Simulation summary

compound, symmetry, system, method, remark, bulk modulus B0 [GPa]
V3GaC, Pm-3m, on the lattice of Ti3GaC, DFT (PBEsol), -, 110
monoclinic Cu3I2ClBr6, C2/m, -, DFT (PBEsol), -, 27
Ca2SiSe4, Cmmm, -, DFT (PBEsol), -, 43
rhombohedral tantalum ditelluride (TaTe2), R-3m, -, r2SCAN+D3(BJ), -, 35
trigonal Sc2LuAl3O9, P3m1, -, MACE-MPA-0 (machine-learned potential), -, 70
VAs2, I4/mmm, -, PET-OMat-S (machine-learned potential), -, 114
ZrScGa4, P6/mmm, -, PET-OMAD-S (machine-learned potential), -, 95
tetragonal In2AuNi11Sc2, I4/mmm, -, PET-OMat-S (machine-learned potential), -, 149
1T-ZrTe2, P-3m1, -, rev-vdW-DF2, -, 30
hexagonal MoReP2, P63/mmc, -, DFT (PBEsol), -, 254
Ge4Sn2STe5, P3m1, -, DFT (r2SCAN), -, 31
CoNi4Cu2, C2/m, -, PET-OMat-S (machine-learned potential), -, 187
trigonal Zn5BeS4Te2, P3m1, -, PET-MAD-S 1.6 (machine-learned potential), -, 65
monoclinic ZnAg2SiS2Te2, Pm, -, PET-MAD-S 1.6 (machine-learned potential), -, 49
monoclinic Sn3Cl8, P21/c, -, r2SCAN+rVV10, -, 18
tetragonal BiAg3Se4, I-42m, -, PET-OMat-S (machine-learned potential), -, 44
tetragonal ScHf2Mg2, I4/mmm, -, DFT (PBEsol), -, 69
orthorhombic Fe3NiO6, Cmmm, -, CHGNet 0.3.0 (machine-learned potential), not the ground state, 172
tetragonal Ga6NiSr, P4/mmm, -, MACE-MPA-0 (machine-learned potential), -, 61
rhombohedral MoFe3Nb2, R-3m, -, SevenNet-0 (machine-learned potential), -, 175
Gd2MnIr4As3, P-4m2, -, DFT (PBEsol), -, 179
monoclinic CaOF, C2/m, -, SevenNet-0 (machine-learned potential), -, 68
Mg3ZnSTeSe2, Amm2, -, DFT (PBEsol), -, 48
rhombohedral RhNaS2, R-3m, -, DFT (PBEsol), -, 72
rhombohedral Mo2Ta2Nb3, R-3m, -, PET-OMAD-S (machine-learned potential), -, 183
monoclinic ReTi4Se8, C2/m, -, PET-OMat-S (machine-learned potential), -, 68
cubic Ti3Si, Pm-3n, in the V3Si lattice, DFT (PBEsol), -, 262